Simulation summary

| Compound | Space group | System | Functional | Remark | Top optical phonon [cm⁻¹] |
|---|---|---|---|---|---|
| Heusler UNi2In | - | (001) in-plane biaxial strain of +3.6%, no out-of-plane cell relaxation | PBEsol | without LO-TO splitting | 150 |
| Ca2HgO2I2 | C2/m | - | MACE-MPA-0+D3(BJ) (machine-learned potential) | without LO-TO splitting | 513 |
| HfCo4Ge3 | I4/mmm, No. 139 | - | PET-OMat-S (machine-learned potential) | without LO-TO splitting | 257 |
| Mg2Zr2AgPdIn2 | P-4m2, No. 115 | - | SevenNet-l3i5 (machine-learned potential) | without LO-TO splitting | 216 |
| BiAs5S2Te7 | Cm, No. 8 | - | rVV10 | without LO-TO splitting | 284 |
| Ir2NiSn | P4/mmm, No. 123 | - | r2SCAN | without LO-TO splitting | 221 |
| Sr2RhAl | R3m, No. 160 | - | PET-OMat-S (machine-learned potential) | without LO-TO splitting | 309 |
| La2Bi2In2O | I4/mmm | - | HSE06 | without LO-TO splitting | 388 |